gaseous NbO2F, name: fluorodioxoniobium; binary-encounter-Bethe (BEB) theory on G0W0 levels//ωB97X-D3(BJ) (remark: not checked against measurements); total electron-impact ionization cross section at 100 eV: 8.81 Å²; total electron-impact ionization cross section at 200 eV: 7.67 Å²; total electron-impact ionization cross section at 500 eV: 4.86 Å²; total electron-impact ionization cross section at 1000 eV: 3.04 Å²
gaseous GaFI2, name: fluorodiiodogallium; binary-encounter-Bethe (BEB) theory on G0W0 levels//ωB97X-D3(BJ) (remark: not checked against measurements); total electron-impact ionization cross section at 100 eV: 13.1 Å²; total electron-impact ionization cross section at 200 eV: 10.3 Å²; total electron-impact ionization cross section at 500 eV: 6.14 Å²; total electron-impact ionization cross section at 1000 eV: 3.80 Å²
gaseous BMe2(NH2), name: aminodimethylborane; binary-encounter-Bethe (BEB) theory on G0W0 levels//ωB97X-D3(BJ) (remark: not checked against measurements); total electron-impact ionization cross section at 100 eV: 10.9 Å²; total electron-impact ionization cross section at 200 eV: 8.55 Å²; total electron-impact ionization cross section at 500 eV: 4.98 Å²; total electron-impact ionization cross section at 1000 eV: 3.01 Å²
gaseous Si(CF3)Cl, name: chloro(trifluoromethyl)silicon; binary-encounter-Bethe (BEB) theory on G0W0 levels//ωB97X-D3(BJ) (remark: not checked against measurements); total electron-impact ionization cross section at 100 eV: 11.1 Å²; total electron-impact ionization cross section at 200 eV: 9.36 Å²; total electron-impact ionization cross section at 500 eV: 5.81 Å²; total electron-impact ionization cross section at 1000 eV: 3.61 Å²
gaseous GaH3(OMe2), name: (dimethyl ether)trihydridogallium; binary-encounter-Bethe (BEB) theory on G0W0 levels//ωB97X-D3(BJ) (remark: not checked against measurements); total electron-impact ionization cross section at 100 eV: 11.8 Å²; total electron-impact ionization cross section at 200 eV: 9.67 Å²; total electron-impact ionization cross section at 500 eV: 5.97 Å²; total electron-impact ionization cross section at 1000 eV: 3.74 Å²
gaseous SF3, name: sulfur trifluoride; binary-encounter-Bethe (BEB) theory on G0W0 levels//ωB97X-D3(BJ) (remark: not checked against measurements); total electron-impact ionization cross section at 100 eV: 6.52 Å²; total electron-impact ionization cross section at 200 eV: 5.90 Å²; total electron-impact ionization cross section at 500 eV: 3.85 Å²; total electron-impact ionization cross section at 1000 eV: 2.44 Å²
gaseous SiH3Et, name: ethylsilane; binary-encounter-Bethe (BEB) theory on G0W0 levels//ωB97X-D3(BJ) (remark: not checked against measurements); total electron-impact ionization cross section at 100 eV: 10.0 Å²; total electron-impact ionization cross section at 200 eV: 7.67 Å²; total electron-impact ionization cross section at 500 eV: 4.36 Å²; total electron-impact ionization cross section at 1000 eV: 2.61 Å²
gaseous CrO2HEt, name: ethylhydridodioxochromium; binary-encounter-Bethe (BEB) theory on G0W0 levels//ωB97X-D3(BJ) (remark: not checked against measurements); total electron-impact ionization cross section at 100 eV: 12.6 Å²; total electron-impact ionization cross section at 200 eV: 10.7 Å²; total electron-impact ionization cross section at 500 eV: 6.59 Å²; total electron-impact ionization cross section at 1000 eV: 4.09 Å²